Calculated properties

Q: What does LDA give for tetragonal SiSe2 [I-42d]?
A: The C33 is 44.03 GPa, the C44 is 31.53 GPa, the Poisson's ratio (Hill) is 0.250, the vL (polycrystal) is 3.369 km/s, the polycrystalline transverse sound velocity is 1.944 km/s and the Debye temperature ΘD from the average sound velocity is 221.9 K.